Simulation summary

We ran LDA on Ga6As3P2Sb (Cm) (remark: doubtful: it includes the strain energy of another functional's geometry) and found that its energy of mixing from Ga6P5Sb and Ga6As5Sb in the Cm structure is 17.46 meV/atom.